Computed values

Q: What does r2SCAN+rVV10 give for Al3Co3NbTa2Li3 (No. 44) (remark: doubtful)?
A: The mean electron effective mass is 0.36 electron masses.

Q: What does r2SCAN+D3(BJ)-ATM give for Ga3Pd2Ca (No. 191)?
A: The density of states within about 0.4 eV of the Fermi level is 0.402 states/eV per atom.